Calculated properties

At the HSE level, Sr4SeTe3 [Cmmm] shows a lowest optical phonon at the zone centre (negative if imaginary) of 52.41 cm⁻¹. According to r²SCAN, NaH2N [Pmmn] has a static dielectric constant of 18.6. According to LDA, ZrAgGe2 [P4/nmm] has a calculated band gap of 0.00 eV. According to r2SCAN+D4+SOC, Ga2AlSb3 [C2221] (remark: doubtful: it includes the strain energy of another functional's geometry) has a formation energy of -0.22 eV per atom. At the GGA-PBEsol level, GaAl3AsSb3 [P3m1] (-1.2% strain applied along the [0001] axis) shows a volume of 27.5 Å³ per atom. According to GGA-PBEsol, Ru2ZnAl3 [Cmmm] (remark: without LO-TO splitting) has a highest zone-center phonon frequency of 366 cm⁻¹. According to HSE06+BSE, ZnB2O4 [C2/c] has a binding energy of the lowest direct exciton of 1.129 eV and a refractive index at 589 nm with excitons of 1.789. In experiments on ZnB2O4 (phase not stated), the refractive index is 1.643 (at 589 nm, least principal value). At the GGA-PBEsol level, TiNb2WN4 [Pmm2] shows a bulk modulus of 346 GPa. At the PET-OMAD-S (machine-learned potential) level, V2MoN3 [R32] shows a volume of 8.9 Å³ per atom. At the r²SCAN level, KLiF2 [C2/m] (remark: doubtful: the cell and its end members may not have kept one structure) shows an energy of mixing from KF and LiF in the Fm-3m structure of 100.9 meV/atom. According to HISS, Ti2Nb2VN5 [P3m1] has a calculated band gap of 0.00 eV. At the r²SCAN level, Cs5F4Cl [C2/m] (+3.38% shear deformation between [100] and [010]) shows a static dielectric constant of 10.4. According to SevenNet-0 (machine-learned potential), MgHgTeSe [Cm] has a volume of 31.9 Å³ per atom. According to r²SCAN, GaAl2B2N5 [Imm2] (at 2 gigapascals) has a longest distance from N to its first shell of neighbours of 1.921 Å and a change in volume of -0.768 %. At the LDA level, MnCo2Sn3 [Cmmm] shows a net magnetic moment of 0.55 μB per atom. At the PET-OMAD-S (machine-learned potential) level, Ba2CaBi2 [P-3m1] shows a shear modulus (Hill average) of 10.02 GPa, a Young's modulus (Hill average) of 26.53 GPa, an elastic constant C11 of 39.60 GPa, an elastic constant C12 of 23.94 GPa, an elastic constant C13 of 14.07 GPa and an elastic constant C33 of 42.90 GPa.